clean monoclinic HfO<sub>2</sub>(001) slab, surface Hf atom (bonded to 5 O, and to As of the adsorbate; 0.9 Å below the adsorbate-free surface's top heavy atom) beside intact adsorbed AsH3, coverage 0.95 per nm²; r2SCAN ΔSCF on r2SCAN+rVV10 geometries (remark: its lab check passed, but had no case like this; the surface is metastable, as it has a lower form; less sure for a transition metal in a compound); Hf 4f7/2 CLS relative to the substrate component -0.04 eV; Hf 4f7/2 CLS in the initial-state approximation, relative to the substrate peak -0.11 eV; final-state term of ΔE<sub>B</sub>(Hf 4f7/2) relative to the substrate peak 0.07 eV